DFT results

1. polar orthorhombic (Pca21) Hf0.5Zr0.5O2 with Ba on 3.12% of the cation sites and compensating vacancies on 1.56% of the O sites, clamped to the polar phase's (001) plane at +3% biaxial strain, in its own lowest orientation, one quasi-random Zr16Hf15BaO63 cell: LDA (remark: not checked against measurements) ΔE relative to the polar Pca2_1 film -25.7 meV per formula unit
2. antipolar orthorhombic (Pbca) ZrO2 doped with 6.25 cat.% La, charge-compensated by oxygen vacancies on 1.56% of the O sites, lattice-matched to the polar phase's (111) plane under -2% biaxial strain, own minimum-energy orientation, cation disorder from a single Zr30La2O63 SQS: r2SCAN (remark: not checked against measurements) ΔE relative to the polar Pca2_1 film 0.9 meV per formula unit
3. P21/c monoclinic phase of HfO2 with In dopants at 6.25% of cation sites and charge-neutralizing O vacancies at 1.56% of sites, lattice-matched to the polar phase's (111) plane under 0% biaxial strain, own minimum-energy orientation, cation disorder from a single Hf30In2O63 SQS: r2SCAN (remark: not checked against measurements; the monoclinic phase is strongly distorted) ΔE relative to the polar Pca2_1 film 18.7 meV per formula unit
4. tetragonal (P42/nmc) HfO2 with La on 6.25% of the cation sites and Ta on 6.25% of the cation sites, clamped to the polar phase's (001) plane at 0% biaxial strain, in its own lowest orientation, one quasi-random Hf28La2Ta2O64 cell: r²SCAN+rVV10 (remark: this method missed its lab check; the tetragonal cell is distorted, and is tetragonal only on average) ΔE relative to the polar Pca2_1 film 43.3 meV per formula unit
5. antipolar orthorhombic (Pbca) HfO2 doped with 6.25 cat.% Sc, charge-compensated by oxygen vacancies on 1.56% of the O sites, lattice-matched to the polar phase's (111) plane under -2% biaxial strain, own minimum-energy orientation, cation disorder from a single Hf30Sc2O63 SQS: LDA (remark: not checked against measurements) ΔE relative to the polar Pca2_1 film -23.4 meV per formula unit
6. t-Hf0.5Zr0.5O2 (P42/nmc), lattice-matched to the polar phase's (101) plane under 0% biaxial strain, own minimum-energy orientation, cation disorder from a single Hf16Zr16O64 SQS: PBEsol (remark: the same calculation in r2SCAN+rVV10 missed its lab check) ΔE relative to the polar Pca2_1 film 51.8 meV per formula unit
7. HfO2 in the tetragonal P42/nmc structure with Be replacing 3.12% of the cations, charge-balanced by vacancies on 1.56% of the O sites, lattice-matched to the polar phase's (111) plane under 0% biaxial strain, own minimum-energy orientation, cation disorder from a single Hf31BeO63 SQS: HSE06 on r²SCAN+rVV10 geometries (remark: the same calculation in r2SCAN+rVV10 missed its lab check; the tetragonal cell is distorted, and is tetragonal only on average) ΔE relative to the polar Pca2_1 film 28.3 meV per formula unit
8. Sn-doped monoclinic Hf0.5Zr0.5O2 (P21/c) with 6.25% of cation sites substituted, lattice-matched to the polar phase's (111) plane under -2% biaxial strain, own minimum-energy orientation, cation disorder from a single Hf15Zr15Sn2O64 SQS: HSE06 on r²SCAN+rVV10 geometries (remark: not checked against measurements; the monoclinic phase is strongly distorted) ΔE relative to the polar Pca2_1 film -33.4 meV per formula unit
9. antipolar orthorhombic (Pbca) ZrO2 with uncompensated vacancies on 1.56% of the O sites, clamped to the polar phase's (001) plane at +2% biaxial strain, in its own lowest orientation, Zr32O63 cell: HSE06 on r²SCAN+rVV10 geometries (remark: not checked against measurements) ΔE relative to the polar Pca2_1 film -9.4 meV per formula unit
10. ZrO2 in the tetragonal P42/nmc structure with Y replacing 12.5% of the cations, charge-balanced by vacancies on 3.12% of the O sites, lattice-matched to the polar phase's (111) plane under +2% biaxial strain, own minimum-energy orientation, cation disorder from a single Zr28Y4O62 SQS: r²SCAN+rVV10 (remark: this method missed its lab check; the polar phase is strongly distorted; a more distorted form of the stress-free polar phase is lower; the tetragonal cell is distorted, and is tetragonal only on average) ΔE relative to the polar Pca2_1 film -41.2 meV per formula unit
11. Pca2₁ HfO2 with 6.25% Ti on the cation sites, lattice-matched to the polar phase's (001) plane under +2% biaxial strain, own minimum-energy orientation, cation disorder from a single Hf30Ti2O64 SQS: LDA (remark: not checked against measurements) ΔE relative to the polar Pca2_1 film -11.9 meV per formula unit
12. tetragonal (P42/nmc) Hf0.5Zr0.5O2 with Sr on 6.25% of the cation sites and compensating vacancies on 3.12% of the O sites, clamped to the polar phase's (001) plane at 0% biaxial strain, in its own lowest orientation, one quasi-random Hf15Zr15Sr2O62 cell: HSE06 on r²SCAN+rVV10 geometries (remark: the same calculation in r2SCAN+rVV10 missed its lab check; the tetragonal cell is distorted, and is tetragonal only on average) ΔE relative to the polar Pca2_1 film -7.8 meV per formula unit
13. Pca2₁ ZrO2 with 12.5% Ti on the cation sites, lattice-matched to the polar phase's (001) plane under -2% biaxial strain, own minimum-energy orientation, cation disorder from a single Zr28Ti4O64 SQS: r2SCAN (remark: not checked against measurements) ΔE relative to the polar Pca2_1 film -6.4 meV per formula unit
14. polar Pca2₁ phase of HfO2 with 6.25 cat.% Lu and compensating vacancies on 1.56% of O sites, lattice-matched to the polar phase's (111) plane under -2% biaxial strain, own minimum-energy orientation, cation disorder from a single Hf30Lu2O63 SQS: PBEsol (remark: not checked against measurements) ΔE relative to the polar Pca2_1 film -0.8 meV per formula unit
15. antipolar orthorhombic (Pbca) Hf0.5Zr0.5O2 with Lu on 6.25% of the cation sites and compensating vacancies on 1.56% of the O sites, clamped to the polar phase's (001) plane at +2% biaxial strain, in its own lowest orientation, one quasi-random Hf15Zr15Lu2O63 cell: LDA (remark: not checked against measurements) ΔE relative to the polar Pca2_1 film -24.7 meV per formula unit
16. charge-compensated Nd-doped HfO2, space group Pbcn (No. 60), 6.25% cation-site doping, 1.56% of O sites vacant, lattice-matched to the polar phase's (001) plane under -2% biaxial strain, own minimum-energy orientation, cation disorder from a single Hf30Nd2O63 SQS: HSE06 on r²SCAN+rVV10 geometries (remark: not checked against measurements) ΔE relative to the polar Pca2_1 film -16.2 meV per formula unit